Hf3Ti3Al2 [P21/m], 2 + 2 superlattice / rMS-RPBEl / near-Fermi-level density of states (DOS, window half-width ≈ 0.4 eV): 0.901 states/eV per atom
Co2GaGe [Fm-3m] / DFT-LDA / near-Fermi-level density of states (DOS, window half-width ≈ 0.4 eV): 0.652 states/eV per atom / spin polarization near the Fermi level: 0.09 % / highest spin magnetic moment among all atomic sites: 0.565 μB
monoclinic Ag4InGa [C2/m], 2 + 2 superlattice / mBEEF (remark: doubtful: the k-mesh, or the interpolation on it, may be too coarse) / near-Fermi-level density of states (DOS, window half-width ≈ 0.4 eV): 0.280 states/eV per atom
Ta2Ti2WRu3 [P4/mmm], 4 + 4 superlattice / OFR2 / near-Fermi-level density of states (DOS, window half-width ≈ 0.4 eV): 0.642 states/eV per atom
trigonal La2CoNi [P-3m1], 1 + 1 superlattice / DFT (PBEsol) (remark: doubtful) / near-Fermi-level density of states (DOS, window half-width ≈ 0.4 eV): 0.802 states/eV per atom
tetragonal CaCdGa3 [I-4m2] / DFT (PBEsol) / near-Fermi-level density of states (DOS, window half-width ≈ 0.4 eV): 0.232 states/eV per atom
orthorhombic Mn2Co2Pt2AlGa [Pmn2_1], 2 + 2 superlattice / r2SCAN meta-GGA / near-Fermi-level density of states (DOS, window half-width ≈ 0.4 eV): 0.246 states/eV per atom / spin polarization near the Fermi level: 51.70 % / highest spin magnetic moment among all atomic sites: 3.610 μB
cubic Cs2RuI6 [Fm-3m] / DFT (PBEsol) / near-Fermi-level density of states (DOS, window half-width ≈ 0.4 eV): 0.843 states/eV per atom / spin polarization near the Fermi level: -42.17 % / highest spin magnetic moment among all atomic sites: 1.251 μB
cubic Mn (manganese metal) [Im-3m] / SCAN / near-Fermi-level density of states (DOS, window half-width ≈ 0.4 eV): 1.702 states/eV per atom
tetragonal BaSrHgSn [P4/mmm], 1 + 1 superlattice / HSE06 hybrid DFT / near-Fermi-level density of states (DOS, window half-width ≈ 0.4 eV): 0.441 states/eV per atom
rhombohedral Ti2Al2N [R-3m] / DFT-LDA / near-Fermi-level density of states (DOS, window half-width ≈ 0.4 eV): 0.552 states/eV per atom
monoclinic Ta2Pd5Ir5 [P2/c], 2 + 2 superlattice / HSE06 hybrid DFT / near-Fermi-level density of states (DOS, window half-width ≈ 0.4 eV): 0.504 states/eV per atom
monoclinic ZnCdSb2P2 [Pm], 1 + 1 superlattice / r2SCAN meta-GGA / near-Fermi-level density of states (DOS, window half-width ≈ 0.4 eV): 0.330 states/eV per atom
tetragonal CdHgTe2 [P4/nmm], 4 + 4 superlattice / DFT (PBEsol) / near-Fermi-level density of states (DOS, window half-width ≈ 0.4 eV): 0.493 states/eV per atom
monoclinic Nb2Mo5W5 [P2/m], 1 + 1 superlattice / DFT (PBEsol) / near-Fermi-level density of states (DOS, window half-width ≈ 0.4 eV): 0.493 states/eV per atom / Voigt–Reuss–Hill shear modulus: 131.3 GPa / Hill Young's modulus E_H: 341.0 GPa / Poisson's ratio ν_H in the Hill approximation: 0.299 / longitudinal acoustic velocity (polycrystalline average): 5.737 km s⁻¹ / transverse wave speed c_T in a polycrystalline solid: 3.073 km s⁻¹
Hf2ZrTaW4Si4 [Aem2], 2 + 2 superlattice / r2SCAN meta-GGA / near-Fermi-level density of states (DOS, window half-width ≈ 0.4 eV): 0.617 states/eV per atom